RPBE on r²SCAN geometries run on RuSi (Pm3̄m), Mo hopping between interstitial positions (remark: not checked against measurements) finished: energy of the true interstitial above the lowest form, where it takes a host atom's site = 0.71 eV